Calculated properties

## Hg1 Mg1 Te4 Zn2 (space group Pm)
PET-OMat-S (machine-learned potential) results
bulk modulus: 37 GPa

## Ba1 O4 W1 (space group C2/c), Si atom occupying an O lattice site, 1 in 16
DFT-HSE06 results
remark: doubtful: the cells may differ in a second way, such as a distortion that only some of them made, so their differences needn't come from the stated change
computed maximum bandgap in the neighbourhood of the Fermi energy: 1.566 eV
computed HOMO-LUMO gap: 1.566 eV
net spin magnetisation per cell: 2 μB
largest local spin magnetic moment μ_spin: 0.590 μB

## Ag1 B1 Hg2 S4 (space group Pmn21), Tl atom occupying a Hg lattice site, 1 in 8
DFT-HSE06 results
remark: doubtful: it includes the strain energy of another functional's geometry
energy of substitution: 0.74 eV

## Sr3In4Ge2 (space group C2/m), (110) surface, 17.2 Å film
DFT-HSE06 results
computed energy band gap: 0.00 eV

## In5 P4 Sb1 (space group Cm), neutral In vacancy (site 5 of 5), 30-atom cell, from the pure elements
DFT-r2SCAN results
E_form: 4.45 eV

## double perovskite NaBa2O6I, (110) face, 11.7 Å film
DFT-HSE06 results
computed energy band gap: 4.08 eV

## Nb5Ru6Pd (space group Immm)
vdW-DF2 results
remark: doubtful: it includes the strain energy of another functional's geometry
formation energy from the elements: -0.19 eV per atom

## BaCaZnSb2 (space group Cmc21), neutral Zn vacancy, 30-atom cell, from the pure elements
DFT-r2SCAN results
E_form: 1.71 eV